Calculated properties

PrRhGe (space group Pnma)
functional: r2SCAN
E_form: -0.92 eV atom⁻¹

Ca2Rh4Ga3Sn (space group P-4m2)
functional: r2SCAN
reflectance at 450 nm: 55 %
reflectance at 550 nm: 60 %
reflectance at 633 nm: 59 %
reflectance at 650 nm: 59 %

C10H12ClNO3S (space group P-1)
functional: r²SCAN+rVV10
atomic volume: 10.0 Å³/atom

CaLa4Mg5 (space group P4/mmm)
functional: r2SCAN
E_form: -0.12 eV atom⁻¹